DFT results

At the r²SCAN on HSE06 geometries level, Mn at the Si position in zinc-blende silicon carbide (3C polytype, charge +1, spin 1, about Td symmetry, nucleus: Si with 4 C at 1.88 to 1.89 Å, 4.36 Å from the atom with the most spin, mean of 6 alike) (remark: may be spin-contaminated) shows a net spin on the atom (in its Voronoi cell) of 0.000 electrons.

According to r²SCAN on HSE06 geometries, an Al–Lu defect pair (Al_{Hf}–Lu_{Hf}) in m-hafnium oxide (charge -1, spin 1/2, about C1 symmetry, nucleus: Hf with 7 O at 2.03 to 2.28 Å, 3.72 Å from the atom with the most spin) (remark: this charge is never the stable one) has a net spin on the atom (in its Voronoi cell) of 0.000 electrons.